Simulation summary

| compound | case | theory | remark | s-orbital spin population in the atom's PAW sphere [electrons] | p component of the local spin magnetization in the PAW sphere [electrons] | l = 2 spin population in the atom's PAW augmentation sphere [electrons] |
|---|---|---|---|---|---|---|
| amorphous InGaZnO4 (cooled at 3 K/ps) | Ga atom (neighbours O at 1.89, 1.90, 1.96 and 2.30 Å; nearest metal Zn at 2.78 Å; 1.51 Å from the defect) with the most spin in its sphere at an O vacancy (charge +1; the missing O was bonded to 1 Ga and 2 Zn; nearest metals Ga at 1.5 Å, Zn at 2.0 Å, Zn at 2.0 Å, Ga at 2.9 Å and Ga at 3.0 Å) | HSE06 on r2SCAN geometries | a learned potential made the glass; this form is never the stable one in HSE06 | 0.106 | 0.099 | 0.009 |